{"formula": "Ir₂O₆Sr", "sg": "P-31m", "case": "+1.5% uniaxial strain along [0001]", "xc": "GGA-PBEsol", "computed band gap [eV]": 0.00}
{"formula": "SeTe₂Zn₃", "sg": "C222", "case": "-1.5% biaxial strain in the (001) plane", "xc": "PBE0", "computed band gap [eV]": 1.90}
{"formula": "InGeTe3", "sg": "P-31m", "case": "+0.5% biaxial strain in the (0001) plane", "xc": "N12-SX", "computed band gap [eV]": 1.05}
{"formula": "HfPt₂S₈Sn", "sg": "P2/m", "case": "on the lattice of TiSnPt2S8", "xc": "HSE", "remark": "doubtful", "computed band gap [eV]": 0.65}
{"formula": "Co2Pt", "sg": "P-3m1", "case": "-1% biaxial strain in the (0001) plane", "xc": "PBEsol+SOC", "computed band gap [eV]": 0.00}
{"formula": "zinc sulfide", "sg": "P3m1", "experiment": "ZnS (sphalerite, F-43m): band gap 3.6 eV", "xc": "HSE", "computed band gap [eV]": 3.41}
{"formula": "NaGaCl3Br", "sg": "Cm", "case": "Cm order with 50% unlike pairs", "xc": "r²SCAN", "remark": "doubtful: a label or description may not fit the structure that was computed", "computed band gap [eV]": 4.64}
{"formula": "Al₂FeIr₂MnNb₂", "sg": "P-4m2", "case": "+1.5% biaxial strain in the (001) plane", "xc": "HISS", "remark": "doubtful: the cells may be in different spin or electronic states, so their differences needn't come from the stated change", "computed band gap [eV]": 0.00}
{"formula": "fluorite calcium fluoride", "case": "-3% biaxial strain in the (110) plane", "experiment": "unstrained CaF2 (Fm-3m): band gap 12.0 eV (298 K)", "xc": "SCAN+rVV10", "computed band gap [eV]": 7.97}
{"formula": "Sc2In2P3F3", "sg": "C2", "case": "+3% uniaxial strain along [010]", "xc": "evGW0@r2SCAN", "computed band gap [eV]": 1.58}
{"formula": "Mo₃V₂", "sg": "P4/mmm", "case": "on the lattice of Mo3Cr2", "xc": "BEEF-vdW", "computed band gap [eV]": 0.00}
{"formula": "Hf₂IrPdSi₂", "sg": "Pmc2₁", "xc": "HSE", "computed band gap [eV]": 0.00}